Calculations on rock-salt PbSe (Fm-3m) (-3.6% uniaxial strain along [111]) with DFT-LDA yield a lowest optical phonon at the zone centre (negative if imaginary) of 55.97 cm⁻¹.

Calculations on orthorhombic bismuth copper oxide BiCuO4 (Cmmm, #65) (ε_biax = +1% in the (001) plane) with SCAN yield a density of states within about 0.2 eV of the Fermi level of 0.375 states/eV per atom.

Calculations on monoclinic yttrium scandium zirconium phosphide Y2ScZrP4 (P2/m, #10) with DFT (PBEsol) yield a volume of 19.8 Å³ per atom.

Calculations on tetragonal scandium hafnium indium carbide Sc2HfInC (P4/mmm, #123) with HSE06 hybrid DFT yield a bulk modulus of 121 GPa.

Calculations on orthorhombic Tl2GeClBr3 (Immm, #71) with DFT (PBEsol) yield an energy of formation of -0.83 eV per atom.

Calculations on tetragonal Hf-Ni-Al compound Hf4NiAl (I422, #97) with mBEEF yield a density of states within about 0.2 eV of the Fermi level of 1.063 states/eV per atom.

Calculations on hexagonal nickel germanide Ni3Ge (P63/mmc, #194) with PET-OMat-S (machine-learned potential) yield a volume of 11.4 Å³ per atom.

Calculations on ZnAs (Pbca) with r2SCAN meta-GGA yield a computed smallest direct gap of 1.025 eV.

Calculations on Nb3MoCN2 (Immm) with DFT (PBEsol) yield an elastic Debye temperature of 660.1 K.

With optB88-vdW, we obtain for tetragonal indium gallium aluminum antimonide InGa2AlSb4 (P-42m, #111) (ε_biax = -1% in the (001) plane) a volume of 31.7 Å³ per atom.

With SOGGA11-X, we obtain for cubic Ba4LiB3N6 (Im-3m, #229) a volume of 17.7 Å³ per atom.

Calculations on NbZr2C (Cmcm) with HSEsol yield a computed band gap of 0.00 eV.